OH-terminated amorphous SiO2 (4.1 OH/nm²), reaction O-H* + O-Si(OEt)3* → (O)2Si(OEt)2* + EtOH (later ligand exchange; following O-H* + Si(OEt)4 → O-Si(OEt)3* + EtOH; the grafted Si is bonded to one O of the surface), lateral cell area of 1.45 nm²
functional: transition-state theory on HSE06-D3(BJ)//r2SCAN+rVV10
remark: r2SCAN+rVV10 missed its lab check on barriers; one patch of a glass that a learned potential made
log10 k (k in s⁻¹) at 100 °C: -4.0
log10 k (k in s⁻¹) at 200 °C: -0.7
log10 k (k in s⁻¹) at 300 °C: 1.4
log10 k (k in s⁻¹) at 400 °C: 3.0